* bare W(110) surface relative to amorphous SiO$_{2}$ with 4.1 OH nm⁻², initial uptake of tetrakis(ethylmethylamido)hafnium after the inhibitor acetylacetone (enol) (100 Pa; a full layer wherever it stays), precursor partial pressure 10 Pa: transition-state theory on rev-vdW-DF2//r2SCAN+rVV10 (no better than guessing on published processes) (remark: this method missed its lab check on sticking probabilities; first steps on ideal surfaces, not a film's selectivity; one patch of a glass that a learned potential made; the slab has a lower form; this approach missed its lab check on selectivity; uptake on SiO2 may be too high) decadic logarithm of the uptake rate ratio r(W(110))/r(SiO$_{2}$) at 150 °C -26.5, decadic logarithm of the uptake rate ratio r(W(110))/r(SiO$_{2}$) at 250 °C -23.6, decadic logarithm of the uptake rate ratio r(W(110))/r(SiO$_{2}$) at 350 °C -21.5